DFT results

HSE06 predicts that an O–Ge defect pair (O(i)–Ge(Si)) in alpha-quartz SiO2 (charge +1, spin 1/2, about C1 symmetry, nucleus: Ge with 4 O at 1.69 to 1.93 Å, part of the defect, 1.93 Å from the atom with the most spin) (remark: the isotropic part lacks core polarization) has a principal HFCC A(⁷³Ge), smallest in magnitude of 2.81 MHz, an intermediate-magnitude principal value of the ⁷³Ge hyperfine tensor of 3.08 MHz and a principal ⁷³Ge HFCC of greatest magnitude of 3.14 MHz.
HSE06 predicts that a vacancy–B defect pair (V(Si)–B(Ge)) in zincblende SiGe [F-43m] (an ordered alloy, charge 0, spin 1/2, about Cs symmetry, nucleus: Ge with 3 Si at 2.41 to 2.48 Å, 3.69 Å from the atom with the most spin, mean of 2 alike) (remark: rough, as it's sensitive to the k-mesh; the isotropic part lacks core polarization) has a principal HFCC A(⁷³Ge), smallest in magnitude of -30.4 MHz, an intermediate-magnitude principal value of the ⁷³Ge hyperfine tensor of -31.3 MHz and a principal ⁷³Ge HFCC of greatest magnitude of -36.7 MHz.
HSE06 predicts that a vacancy–vacancy defect pair (V(Ge)–V(Ge)) in Ge (at the measured lattice, charge -3, spin 1/2, about C1 symmetry, nucleus: Ge with 3 Ge at 2.49 to 2.52 Å, with the most spin) (remark: probably depends on the cell's size; sensitive to the k-mesh; rough, as it's sensitive to the k-mesh; the isotropic part lacks core polarization) has a principal HFCC A(⁷³Ge), smallest in magnitude of -215 MHz, an intermediate-magnitude principal value of the ⁷³Ge hyperfine tensor of -216 MHz and a principal ⁷³Ge HFCC of greatest magnitude of -239 MHz.
HSE06 predicts that a vacancy–N defect pair (V(O)–N(O)) in rutile GeO2 [P42/mnm] (charge +2, spin 1/2, about C2v symmetry, nucleus: Ge with 5 O at 1.85 to 1.87 Å and 1 N at 2.11 Å, 2.11 Å from the atom with the most spin) (remark: the isotropic part lacks core polarization) has a principal HFCC A(⁷³Ge), smallest in magnitude of 6.31 MHz, an intermediate-magnitude principal value of the ⁷³Ge hyperfine tensor of 6.38 MHz and a principal ⁷³Ge HFCC of greatest magnitude of 7.19 MHz.